First-principles data

[DFT-PBE] Al2Ti (I4/mmm): density of states N(E) averaged over approximately E_F ± 0.2 eV = 0.517 states/eV per atom, average Fermi velocity = 4.600 10⁵ m/s